Computed values

TaCr$_{3}$Cu$_{2}$S$_{8}$ in R$\bar{3}$m, no. 166 by DFT-LDA (remark: not the ground state; doubtful: it includes the strain energy of another functional's geometry) -> energy of formation -0.73 eV per atom
AlZn$_{2}$CuTe$_{4}$ in Aem2, no. 39 by SevenNet-0 (machine-learned potential) -> energy of formation -0.43 eV per atom
CoIrTi$_{6}$ in I4/mmm, no. 139 by r²SCAN -> energy of formation -0.39 eV per atom
Ni$_{2}$CoW$_{2}$Si$_{4}$ in P3m1, no. 156 by r²SCAN -> energy of formation 0.00 eV per atom
GaTa$_{4}$GeC$_{2}$ in P$\bar{6}$m2, no. 187 by TM (remark: doubtful: it includes the strain energy of another functional's geometry) -> energy of formation -0.60 eV per atom
CsBe2I5 in C2 by PET-OMat-S (machine-learned potential) -> energy of formation -0.97 eV per atom
Ba2TiNbO6 in P4/mmm by WC (remark: doubtful: it includes the strain energy of another functional's geometry) -> energy of formation -3.09 eV per atom
ordered Ga$_{0.8}$Al$_{0.2}$P$_{0.6}$As$_{0.4}$ in Imm2, no. 44 by MS0 -> energy of formation -0.48 eV per atom
ZnMg$_{3}$Cu$_{4}$Pd in Fmm2, no. 42 by r2SCAN+SOC (remark: doubtful: it includes the strain energy of another functional's geometry) -> energy of formation -0.16 eV per atom
TiWTe$_{4}$ in Cm, no. 8 by HSE (remark: doubtful: it includes the strain energy of another functional's geometry) -> energy of formation -0.34 eV per atom
Sn$_{2}$Pd$_{6}$Sc in P$\bar{6}$2m, no. 189 by GGA-PBEsol -> energy of formation -0.63 eV per atom
UNTe in P4/nmm, no. 129 by rVV10 -> energy of formation -1.36 eV per atom